Formula; System; Theory; Remark; ΔH_298 with respect to the isolated reactants [kJ mol⁻¹]
the reactant complex of the gas-phase protolysis WHCp2Cl + HCl → WCp2Cl2 + H2; singlet; PW6B95-D3(BJ)//ωB97X-D3(BJ); not checked against measurements; -33.6
association complex formed by ReCl5 and SiH(CH3)3 in the gas phase before they exchange ligands to yield ReHCl4 and SiCl(CH3)3; spin multiplicity 3; ωB97M-V//ωB97X-D3(BJ) (ωB97X-V for some structures); "not checked against measurements; strong spin-orbit coupling is left out"; -44.4